First-principles data

Crystal; Space group; System; Functional; Result
VNiRuAl; F-43m; -; r²SCAN; "⟨V_Bader⟩(V) 9.5 Å3; ⟨V_Bader⟩(Ni) 14.2 Å3; ⟨V_Bader⟩(Ru) 21.6 Å3; ⟨V_Bader⟩(Al) 5.7 Å3"
Sc4GeC2Sb; P-6m2; -; r²SCAN; "⟨V_Bader⟩(Sc) 10.6 Å3; ⟨V_Bader⟩(Ge) 28.6 Å3; ⟨V_Bader⟩(C) 18.0 Å3; ⟨V_Bader⟩(Sb) 31.8 Å3"
Zr10Si3Sb3; P-62m; -; r²SCAN; "unscreened Drude ħω_p 2.61 eV; lowest bare plasma energy over all polarisations 1.66 eV; lowest-energy plasmon 17.37 eV; total solar absorptance of an opaque surface 46 %; daylight transmittance of a 10 nm film 26 %; bandwidth of hyperbolic dispersion 0.00 eV"
TaVW14; Cmmm; -; r²SCAN; "interband contribution to ε2 at 3 eV 20; interband contribution to ε2 at 5 eV 22"
Hf4Cr4Si7; I4/mmm; -; r²SCAN; bulk modulus 143 GPa
Na6NiCl8; Fm-3m; -; r2SCAN+U; "⟨V_Bader⟩(Na) 9.2 Å3; ⟨V_Bader⟩(Ni) 10.6 Å3; ⟨V_Bader⟩(Cl) 33.4 Å3"
HfTi2InN; P4/mmm; -; r²SCAN; cell volume per atom 15.7 Å³ per atom
Zr2BBi; P63/mmc; -; r²SCAN; (ρλ)_max (worst transport axis) 16.9 ×10⁻¹⁶ Ω m²
RbNiRhBr6; P312; -; r2SCAN+U+rVV10; "mean net atomic charge of Rb from Bader analysis 0.87 e; mean net atomic charge of Ni from Bader analysis 1.02 e; mean net atomic charge of Rh from Bader analysis 0.74 e; mean net atomic charge of Br from Bader analysis -0.44 e"
NaLa5Se8; I-4; -; r2SCAN+rVV10; "shortest La–Se distance 3.01 angstrom; shortest Na–Se distance 3.04 angstrom"
Pd8Ge2S; C2/m; -; r²SCAN; E_f -0.36 eV/atom
Hf2MoIr; Fm-3m; -; r²SCAN; "ε1 at 633 nm 5.9; ε2 at 633 nm 25"
Zr5AgSn3; P63/mcm; -; r²SCAN; "modulus of rigidity (G) 58.7 GPa; E-modulus 151 GPa; Poisson coefficient 0.28; density 7.81 g/cm³; bulk modulus 115 GPa; universal anisotropy factor AU 0.21"
BiFe2InO6; R3; -; r2SCAN+U; "abs(CQ) for In 102 MHz; highest zero-field quadrupole resonance frequency of the In nuclei 17.0 MHz"
RuAuAl2; Cmmm; 99Ru Mössbauer effect; r²SCAN; "Ru isomer shift relative to Ru metal -0.55 mm/s; electric quadrupole interaction parameter eQV_zz for ruthenium -0.27 mm/s; ruthenium electric field gradient (Vzz) -3.51 ×10²¹ V/m²; EFG asymmetry (Ru) 0.71"
AgNi2IO6; R3; -; r2SCAN+U shifted to the HSE06 gap; "refractive index for 589 nm light polarised normal to the c axis 2.28; refractive index for 589 nm light polarised parallel to the c-axis 2.29"
La3MgIr8; R3m; -; r²SCAN; cell volume per atom 18.5 Å³ per atom
SrLaIn4; F-43m; -; r²SCAN; cell volume per atom 28.0 Å³ per atom
Mg6Ge2Si; Immm; -; HSE06; calculated E_gap 0.52 eV
LaNb2Ni9; R-3m; -; r²SCAN; "smallest nickel–nickel separation d_min 2.35 angstrom; shortest Nb–Ni distance 2.76 angstrom; shortest La–Ni distance 2.79 angstrom"
Y2Sc; R3m; -; r²SCAN; net spin moment 0.02 μ_B/atom
orthorhombic ytterbium fluoride; -; -; r²SCAN; "⟨V_Bader⟩(Yb) 11.3 Å3; ⟨V_Bader⟩(F) 12.0 Å3"
FrRbSe2; P-62m; -; r2SCAN+rVV10; "⟨V_Bader⟩(Fr) 45.7 Å3; ⟨V_Bader⟩(Rb) 31.0 Å3; ⟨V_Bader⟩(Se) 42.5 Å3"
Cs3Cr2I9; R-3c; -; r2SCAN+U+rVV10; "Cs 5p PDOS per atom integrated over occupied states 6.0; occupied Cs 5p band center relative to the valence band maximum -7.57 eV; Cr 3d PDOS per atom integrated over occupied states 4.7; occupied Cr 3d band center relative to the valence band maximum -2.38 eV; I 5p PDOS per atom integrated over occupied states 5.4; occupied I 5p band center relative to the valence band maximum -1.61 eV"